Calculated properties

Q: What does r²SCAN with HSE06 band edges give for Re_Ti in rutile TiO2 (P42/mnm, no. 136) (remark: a further charge may be stable)?
A: The maximum stable charge state is 3 e.

Q: What does r²SCAN+rVV10 with HSE06 band edges give for Ag_i in CdI2-type HfS2 (remark: a lower state may be missing)?
A: The maximum stable charge state is 1 e and the lowest stable charge state is 0.00 e.

Task: estimate the HSE06 result for Nb_Cd in wurtzite CdSe (P63mc, no. 186) (remark: a charge may not be stable; a further charge may be stable).
Answer: maximum stable charge state 3 e

Q: What does DD-RSH-CAM give for As_O in B-Ta2O5 (8f position, CN = 2 (Ta), average neighbour distance 1.92 Å) (remark: this method missed its lab check)?
A: The maximum stable charge state is 7 e.

Task: estimate the HSE06 result for Ca_Bi in rhombohedral Bi2Se3 (R-3m, no. 166) (remark: this method missed its lab check).
Answer: maximum stable charge state 0.00 e and lowest stable charge state -1 e

Task: estimate the DD-RSH-CAM result for Ru on Ti's site in rhombohedral BaTiO3 (R3m).
Answer: maximum stable charge state 3 e and lowest stable charge state -2 e

Task: estimate the r²SCAN with HSE06 band edges result for Ar_i in ZrHfO4 (Cmmm, no. 65) (remark: the carriers may be the host's own; a lower state may be missing; the guest may have taken a host atom's site; a further charge may be stable).
Answer: maximum stable charge state 2 e

Task: estimate the r²SCAN with HSE06 band edges result for C_In in tetragonal AlInP2 (P-4m2, no. 115) (remark: this method missed its lab check).
Answer: maximum stable charge state 1 e and lowest stable charge state -1 e

Q: What does HSE06 give for Pb_Ga in zinc-blende GaP (F-43m, no. 216) (remark: this method missed its lab check)?
A: The maximum stable charge state is 1 e and the lowest stable charge state is -1 e.

Q: What does r²SCAN with HSE06 band edges give for Si_i in cubic Zn4SeS3 (P-43m, no. 215) (atomically ordered alloy) (remark: a lower state may be missing; the guest may have taken a host atom's site)?
A: The maximum stable charge state is 4 e.

Task: estimate the HSE06 result for Pt_Al in monoclinic Al7BN8 (Cm, no. 8) (ordered alloy, Wyckoff position 4b, coordinated by 4 N at an average distance of 1.90 Å) (remark: a further charge may be stable).
Answer: maximum stable charge state 3 e and lowest stable charge state -3 e

Task: estimate the r²SCAN with HSE06 band edges result for F_i in cubic ZnS (remark: a lower state may be missing).
Answer: maximum stable charge state 1 e and lowest stable charge state -1 e

Task: estimate the HSE06 result for Cl_i in cubic AlGa7As8 (F-43m, no. 216) (atomically ordered alloy) (remark: a lower state may be missing; this method missed its lab check).
Answer: maximum stable charge state 1 e and lowest stable charge state -1 e

Q: What does HSE06 give for H_As in tetragonal Al2SbAs (P-4m2, no. 115) (atomically ordered alloy) (remark: a lower state may be missing; a further charge may be stable)?
A: The maximum stable charge state is 2 e.

Q: What does HSE06 give for K on Sb's site in rhombohedral Sb2Te3 (R-3m) (remark: a further charge may be stable; this method missed its lab check)?
A: The maximum stable charge state is 0.00 e and the lowest stable charge state is -2 e.

Task: estimate the DD-RSH-CAM result for Pt_Cd in wurtzite CdS (P63mc, no. 186).
Answer: maximum stable charge state 1 e and lowest stable charge state -1 e

Task: estimate the HSE06 result for Ta_Ga in tetragonal AlGaSb2 (P-4m2, no. 115) (atomically ordered alloy).
Answer: maximum stable charge state 1 e and lowest stable charge state 0.00 e

Task: estimate the DD-RSH-CAM result for Ba_Sc in cubic Sc2O3 (Ia-3, no. 206) (lattice site of multiplicity 8 and Wyckoff letter a, bonded to 6 O, bond lengths averaging 2.12 Å) (remark: this method missed its lab check).
Answer: maximum stable charge state 3 e and lowest stable charge state -1 e

Q: What does HSE06 give for interstitial H in galena (PbS) (Fm-3m) (remark: a charge may not be stable; a further charge may be stable; this method missed its lab check)?
A: The maximum stable charge state is 1 e and the lowest stable charge state is -1 e.

Q: What does DD-RSH-CAM give for Sr_Sb in monoclinic BiSbTe3 (P2/m, no. 10) (atomically ordered alloy) (remark: this method missed its lab check)?
A: The maximum stable charge state is 0.00 e and the lowest stable charge state is -1 e.

Task: estimate the DD-RSH-CAM result for Mg_i in Aurivillius-phase Ta2Bi2SrO9 (Cmc21, no. 36) (remark: a further charge may be stable; a lower state may be missing; this method missed its lab check).
Answer: maximum stable charge state 2 e and lowest stable charge state 0.00 e

Task: estimate the HSE06 result for Bi_Mo in 2H-MoSe2 (remark: a charge may not be stable; this method missed its lab check).
Answer: maximum stable charge state 1 e and lowest stable charge state -2 e

Task: estimate the HSE06 result for Br_P in cubic Al3GaP4 (P-43m, no. 215) (atomically ordered alloy) (remark: a further charge may be stable).
Answer: maximum stable charge state 2 e and lowest stable charge state 0.00 e

Task: estimate the DD-RSH-CAM result for Ta on Si's site in Si2CN4 (Aea2) (remark: a further charge may be stable; this method missed its lab check).
Answer: maximum stable charge state 1 e